gaseous MnI(CO)5⁻, doublet, anion of: pentacarbonyliodomanganese by ωB97X-D3(BJ) => Mn–I interatomic distance 3.181 Å, min. Mn-C distance (centre to ligand) 1.794 Å, longest center-to-ligand Mn–C distance 1.849 Å, minimum bond angle θ(C–Mn–C) 89 degrees, θ<sub>max</sub>(C–Mn–C) 164 degrees, smallest ∠(C–Mn–I) 82 degrees
gaseous MnI2 by PBE0-D3(BJ) => coordination bond length Mn-I, central atom to ligand 2.519 Å, q(Mn) of the central atom, IAO 1.16 e, Q<sub>Bader</sub> of the central Mn 1.13 e
gaseous MnI(CO)4⁺, sextet, cation of: tetracarbonyliodomanganese by ωB97X-D3(BJ) (remark: a ground state's spin is unsure) => Mn–I interatomic distance 2.494 Å, Mn–C distance (center to ligand) 2.401 Å, minimum bond angle θ(C–Mn–C) 86 degrees, θ<sub>max</sub>(C–Mn–C) 154 degrees, smallest ∠(C–Mn–I) 103 degrees, maximum C–Mn–I valence angle 105 degrees
gaseous MnI2⁻, quintet, anion of: manganese diiodide by ωB97X-D3(BJ) => Mn–I distance (center to ligand) 2.543 Å, angle between two Mn–I bonds 180 degrees
gaseous MnI(CO), name: carbonyliodomanganese by ωB97X-D3(BJ) => Mn–I interatomic distance 2.510 Å, Mn–C interatomic distance 1.934 Å, C–Mn–I angle 180 degrees